First-principles data

Calculations on Sc6Ir3NiPd2 (space group Cmmm) with PET-OMat-S (machine-learned potential) yield a ΔEf of -0.9 eV/atom.

With TM, we obtain for CsMgInBr₂Cl₄ (space group C2) a ΔEf of -1.7 eV/atom.